Simulation summary

| compound | symmetry | case | method | remark | result |
|---|---|---|---|---|---|
| amorphous In-Zn oxide (In:Zn = 1:1) | - | 90 O atoms, defect-free, quenched sample 2 | HSE06 on r2SCAN geometries | such values missed their lab check; a learned potential made the glass | ¹⁷O C_Q magnitude averaged over all sites 2.81 MHz; ⟨abs(C_Q)⟩ of ¹⁷O over the 15 sites with 3 metal–O bonds each 4.81 MHz; ⟨abs(C_Q)⟩ of ¹⁷O over the 75 sites with 4 metal–O bonds each 2.41 MHz |
| the reaction H2* → 2 H* on Ru(0001) precovered with 1.3 (EtCp) per nm² | - | 1.59 nm² cell | r2SCAN+rVV10//rev-vdW-DF2 | the same calculation in rev-vdW-DF2 missed its lab check on clean surfaces' barriers; an adsorbed state may be short-lived | forward barrier E_a,fwd, referenced to the adsorbed reactant 0.02 eV |
| tetragonal Al3V | I4/mmm, #139 | interstitial vanadium, Al3Ti-type structure | DFT (r2SCAN) | this method missed its lab check on diffusion in compounds; a lower path may exist; uses lower magnetic states in which it wasn't relaxed | in-plane migration energy E_m (⊥ c) 1.17 eV; activation energy for diffusion in the basal plane (formation + migration), stoichiometric crystal at 300 °C 6.45 eV; E_m along c 2.03 eV; defect formation energy plus migration barrier along the c axis, stoichiometric crystal at 300 °C 7.32 eV |
| monoclinic InGaZnO4 | P2/m, #10 | complex formed by interstitial hydrogen and lithium on the zinc site, row-ordered Ga/Zn, charge state 0, C1 symmetry | HSE06 at r2SCAN's lattice | - | d(H–O) at the defect 0.993 angstrom; H...O separation between the hydrogen of the defect and the closest acceptor it points towards 1.689 angstrom; d(Li–H) at the defect 1.827 angstrom |
| dissociation of gaseous Sc(NH2)2 into Sc(NH2) and NH2 | - | - | PBE0-D3(BJ)//ωB97X-D3(BJ) | not checked against measurements | bond strength (BDE, 0 K) 3.92 eV |
| the reaction SiF2I* → SiFI* + F* on Ru/Si-terminated CsCl-type RuSi(110) | - | - | r2SCAN+rVV10//rev-vdW-DF2 | not checked against measurements | reaction energy for separately adsorbed reactants and products 1.19 eV |
| GaN:Ca,Ge (16.7 and 16.7 cat%, respectively), layered hexagonal structure with the layers fixed flat | - | unstressed, disorder represented by a single Ga32Ca8Ge8N48 quasirandom cell | DFT (LDA) | not checked against measurements | energy relative to the wurtzite phase 366.5 meV per formula unit |
| α-cristobalite SiO2(101) surface with 4.9 single silanol groups per nm² | - | band of the twist of SiH2 bonded to two O (one mode per cell) at the reacting site after the step O-SiH2I* + H2O → O-SiH2(OH)* + HI (earlier: SiH2I2 binds at O-H and loses I as HI), supercell cross-section 1.6 nm² | rev-vdW-DF2 | not checked against measurements; the product may have lower forms | infrared band strength per cell for out-of-plane polarisation 3.0 km/mol |